## cubic Y2O3 (Ia-3), N on O's site next to a vacancy of Y, charge -1, spin 1/2, on the Y site with 6 O at a mean 2.28 Å, about C1 symmetry, nucleus: Y with 5 O at 2.25 to 2.30 Å and 1 N at 2.41 Å, 2.41 Å from the atom with the most spin
PBEsol on HSE06 geometries results
remark: this charge is never the stable one; the isotropic part lacks core polarization
⁸⁹Y isotropic hyperfine coupling constant: 4.88 MHz
⁸⁹Y dipolar hyperfine coupling constant T (A∥ = A_iso + 2T): -0.68 MHz